Be on Ga's site next to O on As's site in zinc-blende GaAs (F-43m) (charge -1, spin 1/2, about Cs symmetry) was studied in r²SCAN on HSE06 geometries (remark: this charge is never the stable one), where its net spin magnetization summed over all As sites equals 0.32 electrons, its net spin magnetization summed over all Be sites equals 0.01 electrons, its net spin magnetization summed over all Ga sites equals 0.59 electrons and its net spin magnetization summed over all O sites equals 0.08 electrons.